Computed values

DFT-r2SCAN run on W4Ni6Pd5 (Immm) finished: incompressibility = 246 GPa
DFT-r2SCAN run on Ta2Co2AlGe (P-4m2) finished: mass density = 10.41 g/cm^3, energy above the convex hull of competing phases = 185 meV/atom, E_coh per atom = 5.77 eV atom⁻¹, density of states at the Fermi level = 0.92 per eV per atom
DFT-r2SCAN run on Ru2Ta3O10 (P21/c) finished: computed band gap = 0.0 eV
DFT-r2SCAN run on BaSrHf2O6 (Fm-3m) finished: mass density = 7.88 g/cm^3, E_coh per atom = 6.99 eV atom⁻¹